Computed values

formula	space group	system	method	surface energy σ [J m-2]
half-Heusler NiTiSb(1 1 0) slab	-	-	DFT-r2SCAN	1.1
Ir2MoTi3(11-22) slab	P-3m1, no. 164	-	DFT-r2SCAN	3.1
CoFe4Si(1 0 3) slab	P4/mmm, no. 123	-	DFT-r2SCAN	2.4
RhFe2B2(2 2 1) slab	P4/mbm, no. 127	-	DFT-r2SCAN	2.3
NiBi2O6(1 0 3) slab	P42/mnm, no. 136	-	DFT-r2SCAN	0.9
Sc4SiS2	Cmcm	(011) surface	DFT-r2SCAN	1.1
K7Cs6(11-23) slab	P63/mmc, no. 194	-	r2SCAN+rVV10	0.1
Hf15ZrC8N8	P1	(10-1) surface	DFT-r2SCAN	2.7